[HISS] Ta₄NbV₃C₈ in Pmm2, no. 25: density of states within about 0.4 eV of the Fermi level = 0.284 states/eV per atom
[PET-OMat-S (machine-learned potential)] Co₃Si in Pm3̄m, no. 221, neutral Co vacancy defect, supercell of 32 atoms, under cobalt-rich conditions: formation energy = 1.11 eV